Calculated properties

* ScAu2NiB in P4/mmm: SevenNet-0 (machine-learned potential) single-crystal elastic constant C11 263.9 GPa, single-crystal elastic constant C12 94.31 GPa, single-crystal elastic constant C13 112.9 GPa, single-crystal elastic constant C33 317.2 GPa, single-crystal elastic constant C44 -10.44 GPa